Formula & System & Functional & Remark & Base-10 logarithm of the per-site net rate in s⁻¹ at 150 °C, assuming no competing reactions & Base-10 logarithm of the per-site net rate in s⁻¹ at 250 °C, assuming no competing reactions & Base-10 logarithm of the per-site net rate in s⁻¹ at 350 °C, assuming no competing reactions \\
\hline
amorphous SiO$_2$ with 4.1 OH per 100 Å² of surface & reaction O-H* + CoCp2 → O-Co(C5H5)* + CpH (CoCp2 = bis(cyclopentadienyl)cobalt) at a full inhibitor layer of (dimethylamino)trimethylsilane (bound by SiMe3(NMe2) + H* → SiC3H9* + C2H7N; 2.8 per nm²), cell footprint 1.45 nm², gas pressure set to 10 Pa & transition-state theory on optB88-vdW//r2SCAN+rVV10 & not checked against measurements; a higher saddle may lie on the way; a spectator ligand has slipped on or left its metal; from a constrained structure, not a true saddle; one patch of a glass that a learned potential made; the slab has a lower form; with estimated vibrations & -27.0 & -21.9 & -18.4 \\